Simulation summary

PET-OMat-S (machine-learned potential) gives Pt4CoAl5 (P4/mmm) (+4.5% shear strain between [001] and [100]) an energy relative to the unstrained cell of 7.116 meV/atom and a shear stress of 3.574 GPa.
PBEsol predicts that BaSrPbF6 (Imm2) (+2% uniaxial strain along [100]) has an energy relative to the unstrained cell of 1.262 meV/atom and a uniaxial stress, positive in tension of 1.395 GPa.
PBEsol gives Cd5SSeTe3 (Cm) (+1.5% biaxial strain in the (001) plane) an energy relative to the unstrained cell of 1.759 meV/atom and a mean in-plane stress, positive in tension of 0.668 GPa.
LDA gives ordered GeSe0.25Te0.75 (Pm) (+1.6% uniaxial strain along [100]) an energy relative to the unstrained cell of 0.851 meV/atom and a uniaxial stress, positive in tension of 0.816 GPa.
r²SCAN predicts that Rb2TiBrCl5 (I4mm) (+2.25% uniaxial strain along [110]) has an energy relative to the unstrained cell of 0.493 meV/atom and a uniaxial stress, positive in tension of 0.340 GPa.
r²SCAN gives ordered Cd0.25Hg0.75S (P-43m) (-3% biaxial strain in the (110) plane) an energy relative to the unstrained cell of 11.76 meV/atom and a mean in-plane stress, positive in tension of -2.305 GPa.
PET-MAD-S 1.6 (machine-learned potential) predicts that RbAu2PSe4 (I222) (+0.75% biaxial strain in the (001) plane) has an energy relative to the unstrained cell of 0.506 meV/atom and a mean in-plane stress, positive in tension of 0.369 GPa.
r²SCAN gives KNaCu2TeSe (P-3m1) (+3.6% shear strain between [11-20] and [1-100]) an energy relative to the unstrained cell of 3.188 meV/atom and a shear stress of 1.185 GPa.
rev-vdW-DF2 gives InB3N2P2 (Pmm2) (-3% biaxial strain in the (010) plane) an energy relative to the unstrained cell of 49.37 meV/atom and a mean in-plane stress, positive in tension of -19.88 GPa.
PET-OMat-S (machine-learned potential) predicts that Al4NP2Sb (Amm2) (+4.5% shear strain between [010] and [001]) has an energy relative to the unstrained cell of 6.471 meV/atom and a shear stress of 2.354 GPa.
PET-OMat-S (machine-learned potential) gives Ca3Mg (Cmcm) (+1.5% uniaxial strain along [001], other dimensions held) an energy relative to the unstrained cell of 0.756 meV/atom and a uniaxial stress, positive in tension of 0.422 GPa.
MACE-MPA-0 (machine-learned potential) predicts that Mg2SnSiN4 (I-4) (-2% uniaxial strain along [001]) has an energy relative to the unstrained cell of 1.549 meV/atom and a uniaxial stress, positive in tension of -1.857 GPa.